Computed values

[DFT-r2SCAN] ZrGeO3 (space group R-3, #148): smallest principal effective mass of holes = 0.74 mₑ, mh* along the heaviest direction = 1.24 mₑ, energy separation to the next band at the valence band maximum = 1.88 eV, minimum energy separation to the next conduction band for states near the CBM = 0.33 eV, minimum VB1–VB2 splitting over states near the VBM = 1.43 eV
[r²SCAN+rVV10] tetradymite-type Sb2Te2Se (space group R-3m): volumetric mass density = 6.18 g/cm^3, decomposition energy ΔEd (compound minus competing phases) = -12 meV atom⁻¹, cohesive energy = 2.86 eV per atom
[DFT-r2SCAN] PtSrAs (space group P-6m2, #187): volumetric mass density = 8.37 g/cm^3, decomposition energy ΔEd (compound minus competing phases) = 7 meV atom⁻¹, cohesive energy = 4.61 eV per atom, total density of states (TDOS) at EF = 0.48 per eV per atom
[DFT-r2SCAN] Pb2ZrS4 (space group I4/mmm): high-frequency relative permittivity = 10.67
[r²SCAN+rVV10, quasi-harmonic to first order] rocksalt ytterbium monotelluride: direction-averaged linear expansion coefficient αL(300 K) computed with the r2SCAN functional = 14.3 10⁻⁶/K, linear thermal expansivity α averaged from 300 K to 1000 K using the r2SCAN meta-GGA = 14.2 10⁻⁶/K, mode-averaged Grüneisen parameter at 300 K calculated with the r²SCAN functional = 1.41, constant-volume thermal pressure coefficient at 300 K from the r2SCAN functional = 1.93 MPa/K
[DFT-r2SCAN] ZnLiNaCl4 (space group Pc, #7): V/N = 26.3 Å^3/atom
[HSE06, of the electrons alone, at long wavelengths] Li3ClF6 (space group Cm): n_max − n_min = 0.203, n = 1.471
[DFT-r2SCAN] Pd3In7 (space group Im-3m): V/N = 21.4 Å^3/atom
[r²SCAN, of the electrons alone, at long wavelengths] AgLi2As (space group Cmcm, #63): n_max − n_min = 1.685, n = 4.011
[DFT-r2SCAN] Sb4AsF15 (space group Ama2, #40): magnetization M = 0.00 μB per atom
[DFT-r2SCAN] Os4YCa (space group F-43m, #216): V/N = 17.9 Å^3/atom
[phonons alone in PBEsol, at 300 K] SrPtP (space group P63/mmc): electron MFP at 300 K = 4.4 nm
[DFT-r2SCAN] CdYCaNaF8 (space group I-4m2, #119): V/N = 13.2 Å^3/atom
[DFT-r2SCAN] GaGeO4B (space group Pnma, #62): E_f = -2.00 eV per atom
[r²SCAN+rVV10] TaO2I (space group Cmcm), no spin: theoretical smallest direct band-gap energy Eg,dir = 1.38 eV
[Boltzmann equation in PET-MAD (on a structure that the potential relaxed and DFT didn't)] PtZrGe (space group F-43m, #216), temperature: 300: phonon mean-free-path at a normalised accumulated thermal conductivity of 0.5 at 300 K (Peierls–Boltzmann equation, ML interatomic potential) = 86.5 nm
[DFT (LDA)] IrScLiAs (space group F-43m, #216): V/N = 14.2 Å^3/atom
[r²SCAN+rVV10] gamma-GaSe (space group R3m): electron effective mass = 0.26 mₑ; vs measured: GaSe (phase not stated): electron mass = 1.6 m_e (along c)
[isotropic Eliashberg theory in PBEsol] BaMgSiH (space group P4/nmm): superconducting transition temperature from isotropic Eliashberg theory = 1.0 K
[r²SCAN+D4] La2O2(CO3) (lanthanum dioxycarbonate) (space group Cmcm, #63): E_f = -3.07 eV per atom
[phonons alone in PBEsol, at 300 K] ThCl2 (thorium dichloride) (space group P-3m1, #164): electron MFP at 300 K = 9.5 nm
[r²SCAN+rVV10 with independent particles and r²SCAN+rVV10's gap, at long wavelengths] Cs2SiTe3 (space group C2/m, #12): long-wavelength birefringence in the independent-particle approximation = 0.194, index of refraction n(λ → ∞) at the independent-particle level = 2.30
[DFT-r2SCAN] AlBaBS4 (space group I222, #23): theoretical energy gap = 3.42 eV
[r²SCAN+rVV10] Ca4SbBr5 (space group C2/m, #12): V/N = 32.5 Å^3/atom